Relaxed structures from a DFT study of a Si dangling bond (backed by three C) near the interface of nitrided SiO2 on the polar faces of 4H-SiC

They can include metastable forms and reference structures, such as a clean host or a free molecule. Learned potentials proposed many of the starting structures, and made any amorphous part.

A reaction's end (C83H3N13O62Si122, charge -1, net moment 1 μB), relaxed in r2SCAN:
283
Lattice="11.0972 0 0 -0.4268 11.089 0 -0.4669 -0.38 26.8402" pbc="T T T"
C 7.998 0.713 0.566
C 2.03 2.071 0.712
C 6.347 6.528 0.747
C 3.292 7.296 0.687
C 0.213 7.96 0.671
C 10.134 2.95 0.796
N 5.011 1.396 0.921
C 1.221 5.072 0.86
N 8.379 8.802 0.88
N 5.411 9.584 0.86
N 2.456 10.268 0.936
N 10.55 10.987 0.894
N 7.1 3.624 0.965
N 4.198 4.301 0.966
N 9.256 5.839 0.996
Si 9.737 1.149 1.32
Si 5.033 7.868 1.273
Si 2 8.566 1.32
Si 10.051 9.303 1.289
Si 7.109 10.022 1.261
Si 1.582 0.339 1.364
Si 6.686 1.921 1.356
Si 3.763 2.606 1.36
Si 0.768 3.347 1.423
Si 8.782 4.152 1.428
Si 5.847 4.793 1.433
Si 2.949 5.53 1.428
Si 8.054 7.092 1.399
Si 4.145 10.776 1.36
Si -0.153 6.266 1.46
C 1.582 0.399 3.245
C 9.69 1.155 3.214
C 6.714 1.88 3.24
C 4.998 7.794 3.188
C 1.997 8.517 3.217
C 10.131 9.258 3.2
C 7.134 10.049 3.182
C 4.147 10.756 3.243
C 3.716 2.614 3.252
C 0.75 3.355 3.287
C 8.836 4.11 3.292
C 5.86 4.85 3.295
C 2.887 5.584 3.29
C -0.115 6.309 3.308
C 7.984 7.077 3.27
Si 8.844 10.508 3.843
Si 6.281 0.164 3.876
Si 3.291 0.894 3.888
Si 0.306 1.628 3.886
Si 8.411 2.376 3.889
Si 5.429 3.114 3.898
Si 2.457 3.852 3.911
Si 10.551 4.584 3.92
Si 7.56 5.351 3.919
Si 4.588 6.086 3.902
Si 1.596 6.809 3.904
Si 9.694 7.56 3.901
Si 6.704 8.318 3.857
Si 3.715 9.028 3.858
Si 0.727 9.76 3.869
C 8.844 10.509 5.74
C 6.28 0.169 5.771
C 3.292 0.906 5.775
C 0.305 1.637 5.77
C 8.415 2.38 5.776
C 5.434 3.124 5.782
C 2.45 3.864 5.789
C 10.55 4.597 5.795
C 7.559 5.353 5.795
C 4.584 6.093 5.785
C 1.591 6.819 5.788
C 9.691 7.565 5.783
C 6.699 8.311 5.759
C 3.715 9.033 5.761
C 0.731 9.765 5.762
Si 1.585 0.401 6.394
Si 9.694 1.14 6.389
Si 6.71 1.892 6.414
Si 3.729 2.633 6.41
Si 0.738 3.365 6.408
Si 8.834 4.114 6.407
Si 5.854 4.854 6.422
Si 2.879 5.593 6.412
Si -0.125 6.334 6.407
Si 7.981 7.079 6.416
Si 4.999 7.814 6.414
Si 2.012 8.543 6.415
Si 10.121 9.287 6.406
Si 7.137 10.03 6.395
Si 4.143 10.763 6.401
C 1.586 0.403 8.27
C 9.695 1.142 8.261
C 6.708 1.905 8.298
C 3.733 2.645 8.284
C 0.738 3.373 8.283
C 8.825 4.124 8.273
C 5.848 4.859 8.306
C 2.881 5.597 8.285
C -0.13 6.344 8.277
C 7.982 7.08 8.302
C 4.998 7.819 8.299
C 2.008 8.549 8.305
C 10.122 9.296 8.293
C 7.139 10.036 8.274
C 4.139 10.773 8.286
Si -0.115 -0.069 8.93
Si 7.99 0.671 8.927
Si 4.999 1.411 8.933
Si 2.037 2.117 8.889
Si 10.092 2.876 8.865
Si 7.128 3.636 8.948
Si 1.166 5.134 8.89
Si 9.269 5.84 8.934
Si 3.289 7.317 8.95
Si 0.295 8.058 8.945
Si 8.413 8.808 8.936
Si 5.431 9.553 8.917
Si 2.434 10.274 8.944
Si 4.147 4.367 8.954
Si 6.275 6.582 8.952
C 2.046 2.111 10.749
C 10.083 2.879 10.708
C 1.168 5.147 10.747
C -0.109 -0.058 10.83
C 7.993 0.686 10.81
C 4.992 1.426 10.823
C 7.126 3.652 10.847
C 9.27 5.84 10.822
C 6.269 6.585 10.843
C 3.281 7.313 10.842
C 0.282 8.057 10.846
C 8.416 8.819 10.82
C 5.429 9.571 10.782
C 2.427 10.274 10.849
C 4.143 4.37 10.865
Si 0.728 3.377 11.149
Si 9.707 1.187 11.432
Si 6.704 1.916 11.445
Si 8.86 4.11 11.446
Si 5.003 7.852 11.44
Si 4.149 10.785 11.439
Si 1.589 0.433 11.497
Si 3.705 2.647 11.48
Si 5.841 4.875 11.532
Si 2.851 5.587 11.496
Si -0.126 6.316 11.482
Si 7.981 7.095 11.463
Si 1.991 8.536 11.473
Si 10.115 9.315 11.47
Si 7.127 10.043 11.46
C 0.711 3.355 12.87
C 5.047 8.117 13.228
C 9.732 1.212 13.329
C 6.693 1.908 13.315
C 7.996 7.09 13.296
C 7.153 10.085 13.311
C 4.13 10.831 13.32
C 3.678 2.663 13.405
C 8.883 4.087 13.364
C 2.776 5.502 13.419
C -0.128 6.292 13.432
C 1.973 8.534 13.355
C 10.114 9.342 13.374
C 1.586 0.454 13.486
C 5.87 4.831 13.482
Si 6.285 0.171 13.92
Si 0.342 1.87 13.892
Si 8.409 2.387 13.934
Si 2.173 3.759 13.891
Si -0.392 4.421 13.894
Si 7.645 5.392 13.95
H 4.728 7.238 13.944
Si 9.656 7.609 13.941
Si 3.685 9.124 13.876
Si 8.811 10.592 13.925
Si 3.323 0.941 14.003
Si 5.442 3.099 14.044
Si 1.567 6.776 14.063
Si 0.713 9.777 14.057
Si 6.708 8.355 14.197
Si 4.403 5.695 14.326
C 0.713 3.329 15.191
O 3.497 8.994 15.507
O 3.631 0.935 15.634
O 8.382 2.177 15.574
O 7.982 5.449 15.558
O 8.621 10.755 15.577
N 6.326 0.339 15.676
N 9.537 7.792 15.666
N 5.442 2.973 15.829
N 1.639 6.843 15.84
N 0.746 9.47 15.815
O 4.14 5.226 15.879
Si 7.94 0.719 16.18
Si 5.073 1.339 16.308
H 0.696 3.305 16.28
Si 2.156 8.481 16.258
Si 8.995 6.352 16.427
O 10.371 5.474 16.703
Si -0.604 8.794 16.686
Si 5.004 4.288 16.862
Si 0.628 6.286 17.151
O 6.12 5.165 17.659
O 0.06 7.71 17.724
O 7.923 0.81 17.771
O 8.235 6.776 17.766
O 2.62 8.448 17.793
O 9.763 9.679 17.835
O 4.888 1.304 17.933
O 4.031 3.752 18.048
Si 6.878 6.32 18.495
O 1.179 5.649 18.572
O 5.947 7.625 18.727
Si 4.031 2.357 18.841
O 0.23 0.625 18.901
O 2.499 1.899 19.023
Si 9.984 10.413 19.245
Si 7.613 0.323 19.267
Si 2.46 8.816 19.34
O 6.005 10.297 19.339
O 2.028 10.368 19.412
Si 1.677 0.678 19.626
Si 5.517 8.795 19.755
O 8.538 10.748 19.814
O 7.438 5.739 19.901
Si 0.688 6.336 19.993
O 3.927 8.739 20.002
O 7.43 1.677 20.136
O 10.148 6.163 20.091
O 1.431 7.795 20.077
O 4.655 2.508 20.305
O -0.404 9.744 20.59
Si 8.808 5.465 20.715
O 8.944 3.837 20.843
O 1.385 0.8 21.231
O 6.176 8.421 21.18
Si 7.945 2.652 21.329
O 1.196 5.618 21.366
Si 5.182 2.494 21.812
O 6.575 3.319 21.911
Si 0.184 10.595 21.864
O 8.575 6.073 22.189
O 7.561 10.395 22.184
O 5.538 0.982 22.268
O 8.691 1.79 22.489
Si 6.594 9.161 22.534
O 10.503 -0.057 22.823
O 4.034 3.035 22.795
O 1.25 9.838 22.828
Si 8.955 0.28 23.019
Si 1.311 5.746 22.968
O 2.356 6.892 23.427
O 7.377 8.113 23.434
O 5.332 9.73 23.368
O 1.872 4.338 23.503
Si 7.746 6.556 23.466
Si 5.295 0.158 23.631
O 6.403 5.668 23.655
O -0.074 6.085 23.723
O 3.719 0.168 23.888
Si 3.207 3.625 24.038
Si 2.024 10.314 24.177
O 8.595 -0.014 24.588
O 4.591 7.289 24.674
O 4.212 4.654 24.779
Si 5.307 5.84 24.821
O 8.652 6.482 24.783
Si 2.993 7.487 24.78
O 6.113 0.822 24.879
O 2.559 9.015 24.953
O 1.503 0.109 25.132
O 2.646 2.513 25.069
Si 10.146 6.028 25.083
O -0.058 2.13 25.202
O 8.271 2.351 25.345
Si 7.603 0.851 25.548
O 10.004 4.448 25.458
Si 1.421 1.635 25.682
Si 9.738 2.895 25.819
O 2.54 6.665 26.113
O -0.286 7.144 26.099
O 6.141 5.866 26.198
H 0.805 4.696 26.611

A reaction's end (C83H3N13O62Si122, charge -1, net moment 1 μB), relaxed in r2SCAN:
283
Lattice="11.0972 0 0 -0.4268 11.089 0 -0.4669 -0.38 26.8402" pbc="T T T"
C 7.982 0.702 0.542
C 2.022 2.06 0.714
C 3.282 7.286 0.694
C 0.203 7.947 0.684
C 10.126 2.938 0.795
C 6.336 6.513 0.753
N 5 1.375 0.919
C 1.21 5.057 0.861
N 8.37 8.784 0.882
N 5.401 9.564 0.862
N 2.444 10.248 0.938
N 10.539 10.969 0.893
N 7.089 3.606 0.966
N 4.188 4.282 0.968
N 9.245 5.822 1.001
Si 9.725 1.133 1.309
Si 5.023 7.851 1.281
Si 1.989 8.549 1.333
Si 10.041 9.287 1.296
Si 7.099 10.005 1.254
Si 1.572 0.323 1.361
Si 6.676 1.9 1.351
Si 3.753 2.587 1.363
Si 0.759 3.331 1.427
Si 8.771 4.134 1.431
Si 5.837 4.774 1.435
Si 2.939 5.512 1.427
Si 8.044 7.074 1.404
Si 4.134 10.756 1.361
Si -0.164 6.248 1.465
C 1.572 0.375 3.246
C 9.678 1.131 3.209
C 6.704 1.853 3.238
C 4.988 7.77 3.193
C 1.986 8.494 3.225
C 10.119 9.236 3.206
C 7.123 10.026 3.18
C 4.137 10.73 3.244
C 3.707 2.588 3.255
C 0.74 3.331 3.289
C 8.825 4.085 3.294
C 5.85 4.825 3.297
C 2.876 5.561 3.29
C -0.125 6.285 3.313
C 7.974 7.054 3.274
Si 8.831 10.484 3.847
Si 6.271 0.137 3.878
Si 3.281 0.866 3.892
Si 0.294 1.602 3.885
Si 8.401 2.349 3.889
Si 5.42 3.085 3.898
Si 2.448 3.825 3.913
Si 10.541 4.558 3.923
Si 7.551 5.325 3.921
Si 4.577 6.059 3.904
Si 1.585 6.783 3.908
Si 9.684 7.535 3.906
Si 6.693 8.294 3.86
Si 3.704 9.003 3.863
Si 0.715 9.736 3.874
C 8.829 10.475 5.749
C 6.269 0.133 5.776
C 3.284 0.868 5.781
C 0.293 1.603 5.772
C 8.405 2.346 5.778
C 5.425 3.087 5.78
C 2.441 3.829 5.791
C 10.542 4.565 5.797
C 7.55 5.32 5.796
C 4.573 6.059 5.786
C 1.581 6.787 5.793
C 9.681 7.533 5.788
C 6.687 8.279 5.763
C 3.702 9.001 5.765
C 0.719 9.732 5.767
Si 1.574 0.366 6.398
Si 9.683 1.105 6.395
Si 6.7 1.854 6.416
Si 3.721 2.595 6.411
Si 0.729 3.33 6.409
Si 8.826 4.079 6.407
Si 5.844 4.817 6.417
Si 2.869 5.558 6.414
Si -0.134 6.301 6.412
Si 7.971 7.046 6.418
Si 4.985 7.782 6.414
Si 2 8.51 6.422
Si 10.11 9.254 6.413
Si 7.121 9.993 6.408
Si 4.135 10.724 6.413
C 1.577 0.361 8.273
C 9.684 1.099 8.268
C 6.699 1.857 8.299
C 3.726 2.597 8.284
C 0.729 3.332 8.283
C 8.82 4.084 8.273
C 5.838 4.812 8.296
C 2.87 5.557 8.286
C -0.14 6.306 8.283
C 7.969 7.041 8.304
C 4.979 7.777 8.296
C 1.997 8.51 8.314
C 10.111 9.256 8.302
C 7.12 9.99 8.296
C 4.134 10.722 8.305
Si -0.122 -0.109 8.938
Si 7.98 0.624 8.94
Si 4.992 1.361 8.941
Si 2.028 2.074 8.889
Si 10.086 2.833 8.87
Si 7.123 3.588 8.936
Si 4.135 4.322 8.947
Si 1.157 5.091 8.892
Si 9.259 5.801 8.933
Si 6.251 6.54 8.931
Si 8.403 8.769 8.947
Si 3.277 7.275 8.957
Si 0.285 8.019 8.957
Si 5.414 9.489 8.954
Si 2.424 10.233 8.956
C 2.039 2.063 10.746
C 10.08 2.831 10.715
C 1.157 5.1 10.749
C -0.112 -0.102 10.838
C 7.983 0.626 10.825
C 4.989 1.363 10.831
C 7.13 3.593 10.826
C 9.256 5.801 10.826
C 6.235 6.531 10.803
C 3.267 7.266 10.849
C 8.406 8.771 10.836
C 5.408 9.478 10.847
C 4.135 4.321 10.851
C 0.275 8.014 10.865
C 2.421 10.23 10.861
Si 0.726 3.329 11.156
Si 9.701 1.135 11.444
Si 6.699 1.865 11.446
Si 8.859 4.064 11.439
Si 7.931 7.039 11.405
Si 1.587 0.39 11.51
Si 3.7 2.595 11.465
Si 5.852 4.818 11.478
Si 2.838 5.542 11.495
Si -0.135 6.268 11.486
Si 4.976 7.747 11.519
Si 1.99 8.495 11.491
Si 10.109 9.275 11.488
Si 7.112 9.984 11.493
Si 4.142 10.72 11.471
C 0.738 3.312 12.88
C 7.766 7.004 13.221
C 9.727 1.165 13.341
C 6.683 1.884 13.314
C 7.111 10.008 13.35
C 3.689 2.609 13.373
C 8.898 4.046 13.355
C 5.888 4.816 13.393
C 2.835 5.495 13.433
C -0.075 6.187 13.42
C 4.931 7.712 13.402
C 1.989 8.503 13.368
C 10.143 9.37 13.379
C 4.147 10.717 13.358
C 1.612 0.428 13.502
H 8.755 7.372 13.496
Si 0.361 1.828 13.905
Si 8.407 2.354 13.926
Si 2.214 3.736 13.893
Si -0.376 4.359 13.898
Si 7.639 5.318 13.919
Si 3.704 8.978 13.922
Si 6.275 0.145 13.95
Si 3.35 0.89 14.012
Si 5.418 3.124 13.986
Si 4.552 5.977 14.049
Si 8.785 10.54 13.951
Si 1.6 6.753 14.09
Si 0.756 9.76 14.096
Si 10.319 7.728 14.191
Si 6.642 8.246 14.247
C 0.731 3.296 15.2
O 8.012 5.466 15.519
O 3.65 0.978 15.643
O 8.394 2.196 15.57
O 3.506 8.974 15.553
O 8.585 10.75 15.599
N 6.314 0.419 15.702
O 4.532 5.678 15.695
N 9.58 7.834 15.73
N 5.38 3.11 15.754
N 1.666 6.824 15.889
N 0.787 9.506 15.891
Si 7.937 0.752 16.194
Si 5.074 1.47 16.295
H 0.711 3.276 16.29
Si 2.175 8.472 16.315
Si 9 6.369 16.413
Si 5.016 4.508 16.72
O 10.378 5.5 16.723
Si -0.563 8.834 16.779
Si 0.639 6.295 17.197
O 6.137 5.186 17.695
O 8.238 6.805 17.744
O 7.943 0.876 17.781
O 3.932 3.947 17.841
O 0.096 7.729 17.788
O 2.654 8.439 17.844
O 4.925 1.528 17.92
O 9.777 9.723 17.895
Si 6.886 6.37 18.494
O 1.181 5.67 18.623
O 5.957 7.684 18.704
Si 4.02 2.606 18.754
O 0.295 0.694 18.883
O 2.541 2.005 18.995
Si 7.634 0.412 19.282
O 6.055 10.355 19.347
Si 10.021 10.516 19.269
Si 2.498 8.868 19.375
O 2.08 10.431 19.39
Si 1.749 0.758 19.599
Si 5.557 8.849 19.75
O 9.018 -0.18 19.84
O 7.45 5.818 19.908
Si 0.699 6.397 20.028
O 3.97 8.81 20.033
O 7.404 1.765 20.14
O 10.156 6.24 20.127
O 1.466 7.85 20.121
O 4.647 2.832 20.223
O -0.37 9.831 20.597
Si 8.809 5.543 20.738
O 8.933 3.914 20.878
O 6.259 8.451 21.149
O 1.459 0.872 21.207
Si 7.924 2.728 21.345
O 1.2 5.659 21.392
Si 5.136 2.629 21.742
O 6.555 3.396 21.927
Si 0.229 10.691 21.856
O 5.439 1.083 22.151
O 8.561 6.168 22.202
O 7.617 10.425 22.18
O 8.656 1.846 22.497
Si 6.617 9.211 22.51
O 10.545 0.076 22.798
O 3.986 3.124 22.752
O 1.268 9.9 22.819
Si 8.984 0.343 23.01
Si 1.294 5.789 22.992
O 5.313 9.817 23.242
O 2.342 6.933 23.445
Si 5.284 0.245 23.527
O 1.834 4.382 23.55
Si 7.725 6.616 23.486
O 7.328 8.169 23.478
O 6.393 5.707 23.658
O -0.101 6.128 23.726
O 3.725 0.231 23.872
Si 3.184 3.665 24.036
Si 2.047 10.36 24.169
O 8.633 0.024 24.578
O 4.59 7.317 24.691
O 6.144 0.873 24.77
O 4.201 4.681 24.78
Si 5.298 5.862 24.826
O 8.633 6.522 24.8
Si 2.993 7.525 24.792
O 2.589 9.064 24.943
O 1.512 0.133 25.132
O 2.644 2.537 25.064
Si 10.125 6.049 25.088
O -0.056 2.156 25.204
O 8.265 2.376 25.346
Si 7.601 0.871 25.514
O 9.987 4.466 25.454
Si 1.422 1.655 25.682
Si 9.733 2.91 25.82
O 2.524 6.699 26.115
O -0.293 7.146 26.111
O 6.132 5.864 26.202
H 0.789 4.682 26.611

A reaction's end (C83H3N13O62Si122, charge -1, net moment 1 μB), relaxed in r2SCAN:
283
Lattice="11.0972 0 0 -0.4268 11.089 0 -0.4669 -0.38 26.8402" pbc="T T T"
C 7.986 0.705 0.545
C 2.027 2.062 0.712
C 3.287 7.29 0.693
C 0.208 7.95 0.682
C 10.129 2.942 0.794
C 6.341 6.517 0.753
N 5.005 1.38 0.921
C 1.216 5.061 0.861
N 8.374 8.789 0.883
N 5.406 9.568 0.863
N 2.45 10.252 0.938
N 10.544 10.973 0.894
N 7.095 3.611 0.967
N 4.194 4.287 0.969
N 9.25 5.826 1.001
Si 9.729 1.137 1.31
Si 5.028 7.855 1.281
Si 1.994 8.553 1.331
Si 10.046 9.291 1.295
Si 7.103 10.009 1.256
Si 1.577 0.327 1.361
Si 6.68 1.906 1.353
Si 3.758 2.591 1.364
Si 0.764 3.335 1.426
Si 8.777 4.139 1.431
Si 5.842 4.779 1.437
Si 2.945 5.517 1.428
Si 8.049 7.078 1.404
Si 4.139 10.761 1.362
Si -0.158 6.252 1.465
C 1.579 0.382 3.246
C 9.684 1.137 3.21
C 6.71 1.86 3.24
C 4.994 7.775 3.195
C 1.993 8.499 3.225
C 10.126 9.242 3.205
C 7.129 10.032 3.182
C 4.142 10.736 3.245
C 3.713 2.594 3.256
C 0.746 3.337 3.289
C 8.831 4.091 3.295
C 5.856 4.832 3.299
C 2.883 5.566 3.292
C -0.119 6.29 3.313
C 7.98 7.06 3.275
Si 8.838 10.49 3.846
Si 6.276 0.144 3.879
Si 3.288 0.872 3.892
Si 0.301 1.608 3.886
Si 8.407 2.356 3.891
Si 5.427 3.093 3.901
Si 2.454 3.832 3.914
Si 10.547 4.564 3.924
Si 7.557 5.332 3.923
Si 4.584 6.066 3.907
Si 1.591 6.789 3.909
Si 9.691 7.541 3.905
Si 6.7 8.3 3.861
Si 3.711 9.009 3.864
Si 0.723 9.742 3.872
C 8.837 10.484 5.747
C 6.276 0.143 5.775
C 3.292 0.877 5.782
C 0.301 1.611 5.772
C 8.412 2.355 5.779
C 5.433 3.098 5.785
C 2.448 3.837 5.793
C 10.549 4.572 5.798
C 7.558 5.328 5.8
C 4.581 6.067 5.791
C 1.588 6.794 5.794
C 9.689 7.54 5.787
C 6.696 8.286 5.764
C 3.712 9.007 5.768
C 0.73 9.74 5.765
Si 1.583 0.374 6.398
Si 9.691 1.114 6.394
Si 6.707 1.865 6.418
Si 3.728 2.604 6.413
Si 0.736 3.338 6.41
Si 8.833 4.088 6.411
Si 5.853 4.828 6.426
Si 2.877 5.566 6.418
Si -0.128 6.308 6.413
Si 7.98 7.055 6.42
Si 4.996 7.788 6.42
Si 2.009 8.517 6.422
Si 10.121 9.263 6.407
Si 7.128 10.004 6.404
Si 4.143 10.732 6.414
C 1.588 0.37 8.273
C 9.692 1.11 8.267
C 6.706 1.87 8.302
C 3.734 2.608 8.286
C 0.736 3.341 8.286
C 8.827 4.093 8.278
C 5.849 4.827 8.31
C 2.878 5.565 8.291
C -0.132 6.313 8.284
C 7.983 7.054 8.306
C 4.994 7.782 8.306
C 2.007 8.516 8.313
C 10.125 9.267 8.292
C 7.125 10.005 8.287
C 4.142 10.73 8.305
Si -0.114 -0.099 8.933
Si 7.987 0.636 8.936
Si 4.998 1.37 8.942
Si 2.036 2.084 8.889
Si 10.093 2.842 8.874
Si 7.131 3.599 8.946
Si 1.164 5.1 8.896
Si 9.267 5.811 8.94
Si 8.415 8.791 8.929
Si 4.146 4.332 8.954
Si 6.274 6.555 8.953
Si 3.289 7.283 8.961
Si 0.294 8.027 8.952
Si 5.424 9.499 8.954
Si 2.432 10.239 8.956
C 2.046 2.074 10.746
C 10.084 2.842 10.72
C -0.102 -0.088 10.831
C 7.99 0.643 10.82
C 4.991 1.368 10.831
C 7.137 3.603 10.84
C 1.164 5.109 10.754
C 9.265 5.813 10.836
C 6.284 6.557 10.842
C 8.424 8.818 10.801
C 5.418 9.488 10.846
C 4.15 4.332 10.858
C 3.282 7.273 10.854
C 0.281 8.021 10.857
C 2.426 10.231 10.863
Si 0.731 3.338 11.159
Si 9.707 1.143 11.442
Si 6.701 1.869 11.447
Si 7.995 7.108 11.422
Si 1.594 0.398 11.502
Si 3.707 2.602 11.468
Si 8.863 4.078 11.454
Si 5.872 4.839 11.492
Si 2.848 5.547 11.496
Si -0.127 6.279 11.495
Si 4.998 7.756 11.528
Si 1.99 8.494 11.491
Si 10.123 9.291 11.475
Si 7.119 10.005 11.482
Si 4.147 10.724 11.469
C 0.74 3.321 12.883
C 8.037 7.266 13.239
C 9.739 1.139 13.339
C 6.673 1.865 13.31
C 7.115 10.032 13.339
C 3.678 2.59 13.376
C 8.95 3.986 13.354
C 5.848 4.813 13.391
C 2.82 5.498 13.433
C 4.957 7.713 13.408
C 1.967 8.485 13.376
C 10.136 9.325 13.382
C 4.138 10.702 13.355
C 1.598 0.415 13.489
C -0.132 6.248 13.451
H 7.849 6.221 13.458
Si 6.265 0.14 13.945
Si 0.359 1.829 13.902
Si 8.408 2.299 13.941
Si 2.217 3.729 13.896
Si -0.365 4.376 13.908
Si 3.7 8.963 13.928
Si 8.796 10.53 13.944
Si 3.335 0.869 14.008
Si 5.405 3.1 14.002
Si 9.694 7.611 13.952
Si 4.546 5.984 14.06
Si 1.566 6.733 14.082
Si 0.727 9.751 14.067
Si 6.69 8.287 14.245
Si 7.503 4.645 14.276
C 0.74 3.294 15.203
O 3.63 0.94 15.64
O 8.443 2.116 15.588
O 7.979 5.475 15.583
O 3.492 8.953 15.556
O 8.578 10.691 15.595
N 6.3 0.406 15.7
O 4.518 5.668 15.707
N 9.554 7.794 15.673
N 5.313 3.088 15.774
N 0.754 9.457 15.828
N 1.635 6.812 15.869
Si 7.932 0.691 16.202
Si 5.046 1.44 16.303
H 0.724 3.27 16.293
Si 2.144 8.455 16.292
Si 9 6.371 16.442
Si 4.979 4.494 16.741
O 10.357 5.47 16.731
Si -0.602 8.803 16.701
Si 0.616 6.281 17.18
O 6.119 5.17 17.701
O 0.046 7.712 17.741
O 7.925 0.814 17.786
O 8.225 6.812 17.766
O 2.6 8.441 17.828
O 9.782 9.712 17.842
O 4.887 1.499 17.926
O 3.908 3.937 17.871
Si 6.871 6.352 18.503
O 1.169 5.671 18.608
O 5.934 7.658 18.719
Si 3.995 2.583 18.766
O 0.263 0.676 18.877
O 2.508 2.001 19.009
Si 10.009 10.472 19.238
Si 7.622 0.36 19.29
Si 2.462 8.863 19.362
O 6.018 10.33 19.362
O 2.062 10.431 19.389
Si 1.714 0.749 19.599
O 8.996 -0.274 19.823
Si 5.522 8.824 19.759
O 7.436 5.788 19.911
Si 0.683 6.385 20.017
O 3.933 8.782 20.02
O 7.423 1.722 20.141
O 10.142 6.216 20.116
O 1.429 7.845 20.104
O 4.64 2.794 20.228
O -0.374 9.802 20.574
Si 8.801 5.517 20.734
O 8.934 3.889 20.87
O 1.417 0.858 21.207
O 6.208 8.431 21.167
Si 7.931 2.698 21.34
O 1.193 5.656 21.383
Si 5.139 2.602 21.745
Si 0.209 10.658 21.844
O 6.561 3.366 21.917
O 5.442 1.057 22.157
O 8.559 6.143 22.199
O 7.577 10.419 22.175
O 8.671 1.824 22.494
Si 6.593 9.195 22.518
O 10.52 0.007 22.795
O 3.999 3.107 22.759
O 1.264 9.887 22.808
Si 8.967 0.314 23.007
Si 1.295 5.78 22.984
O 5.301 9.799 23.275
O 2.345 6.922 23.44
Si 5.278 0.232 23.54
O 1.84 4.371 23.531
Si 7.726 6.602 23.482
O 7.332 8.156 23.467
O 6.393 5.696 23.658
O -0.096 6.119 23.725
O 3.715 0.226 23.871
Si 3.188 3.657 24.032
Si 2.037 10.352 24.161
O 8.615 0.008 24.576
O 4.589 7.313 24.685
O 6.135 0.872 24.779
O 4.197 4.678 24.779
Si 5.297 5.858 24.825
O 8.636 6.516 24.795
Si 2.992 7.52 24.786
O 2.58 9.056 24.935
O 1.505 0.128 25.125
O 2.643 2.533 25.062
Si 10.128 6.045 25.088
O -0.057 2.152 25.203
O 8.268 2.368 25.343
Si 7.597 0.867 25.516
O 9.989 4.463 25.456
Si 1.421 1.651 25.679
Si 9.734 2.907 25.818
O 2.528 6.697 26.115
O -0.291 7.146 26.109
O 6.132 5.865 26.201
H 0.796 4.687 26.612
